DD-PBE0 gives C10H6O6 (space group C2/c) (at 4.5 GPa) a calculated minimum direct energy gap of 3.906 eV.
SevenNet-0+D3(BJ) (machine-learned potential) gives Cd2Al2SiGeO8F2 (space group C2) a min. optical phonon freq. at Γ (imag. as negative) of 35.66 1/cm.
MACE-MPA-0 (machine-learned potential) predicts that Ir1 Ni1 Pt2 Si4 (space group Pm) has a volume of 14.3 Å³ per atom.
hybrid DFT (HSE06) gives Br6 Sb1 Sn1 Tl1 (space group P312) (-1.2% biaxial strain in the (0001) plane) a volume of 39.2 Å³ per atom.